Calculations on AlCuO2 (space group I-42d, No. 122) with r²SCAN yield a magnetization M of 0.0 μB/atom.

Calculations on MgIn2Te4 (space group I-4) with HSE yield a magnetization M of 0.0 μB/atom.

Calculations on Sc3Ga5O12 (space group Ia-3d) with HSE yield a magnetization M of 0.0 μB/atom.

Calculations on SnLiP (space group P63mc, No. 186) with r²SCAN yield a magnetization M of 0.0 μB/atom.

Calculations on CaGa2O4 (space group Fd-3m) with r²SCAN+U yield a magnetization M of 0.0 μB/atom.

With r²SCAN, we obtain for Ga3Fe2Mn4 (space group P-3m1, No. 164) a magnetization M of 2.1 μB/atom.

Calculations on BaAg2SnS4 (space group I222) with r²SCAN yield a magnetization M of 0.0 μB/atom.

With r²SCAN, we obtain for C-type Gd2O3 (remark: the magnetic order is undecided) a magnetization M of 0.0 μB/atom.

With r²SCAN+rVV10, we obtain for Be2CdSe3 (space group Cmc21, No. 36) a magnetization M of 0.0 μB/atom.

Calculations on CaSc9ZrO18B (space group P63/m, No. 176) with r²SCAN yield a magnetization M of 0.0 μB/atom.

Calculations on HgZnBe2Se4 (space group I-42m) with r²SCAN+rVV10 yield a magnetization M of 0.0 μB/atom.

With r²SCAN, we obtain for RuMn3 (space group Cmcm, No. 63) a magnetization M of 1.0 μB/atom.

Calculations on InNi7As2 (space group I4/mmm, No. 139) with r²SCAN+rVV10 yield a magnetization M of 0.0 μB/atom.

Calculations on CsN (space group Immm) with r²SCAN yield a magnetization M of 0.0 μB/atom.

With r²SCAN, we obtain for AlZn2CuTe4 (space group I-42m, No. 121) a magnetization M of 0.0 μB/atom.

Calculations on Sc7As2Te2 (space group Imm2, No. 44) with r²SCAN+rVV10 yield a magnetization M of 0.0 μB/atom.

Calculations on DySbTe3 (space group R3m, No. 160) with HSE06+D3 (remark: 4f moments left out) yield a magnetization M of 0.0 μB/atom.

Calculations on PbSrO2 (space group P21/m, No. 11) with r²SCAN yield a magnetization M of 0.0 μB/atom.

With r²SCAN, we obtain for Ni3Ge4 (space group C2/m, No. 12) a magnetization M of 0.0 μB/atom.

With r²SCAN, we obtain for Al2Ag10La (space group Fmmm, No. 69) a magnetization M of 0.0 μB/atom.

Calculations on LiGeSbTe3 (space group P3m1, No. 156) with r²SCAN yield a magnetization M of 0.0 μB/atom.

With GGA-PBEsol, we obtain for V6SiC3 (space group P21/m, No. 11) a magnetization M of 0.0 μB/atom.

Calculations on GaZrCu2 (space group Fm-3m, No. 225) with r²SCAN yield a magnetization M of 0.0 μB/atom.

Calculations on Sn6SiO8 (space group P63mc) with r²SCAN+rVV10 yield a magnetization M of 0.0 μB/atom.

With r²SCAN, we obtain for NdCuAl3 (space group I4mm) (remark: 4f moments left out) a magnetization M of 0.0 μB/atom.

With r²SCAN+rVV10, we obtain for Co3Th4Sb8 (space group P-42m, No. 111) (remark: the magnetic order is undecided) a magnetization M of 0.2 μB/atom.

With r²SCAN, we obtain for Pt2LuB (space group P6222, No. 180) a magnetization M of 0.0 μB/atom.

Calculations on ScAg6F12 (space group R-3, No. 148) with r²SCAN (remark: the magnetic order is undecided) yield a magnetization M of 0.2 μB/atom.

With r²SCAN, we obtain for HgCu2O4 (space group I41/a, No. 88) a magnetization M of 0.0 μB/atom.

Calculations on GaCo4Mn2Ge (space group P4/mmm, No. 123) with r²SCAN yield a magnetization M of 1.2 μB/atom.

With r²SCAN, we obtain for Ga3PdPr (space group I-4m2, No. 119) (remark: 4f moments left out) a magnetization M of 0.0 μB/atom.

With r²SCAN, we obtain for SnIn2ZnP4 (space group I-42m, No. 121) a magnetization M of 0.0 μB/atom.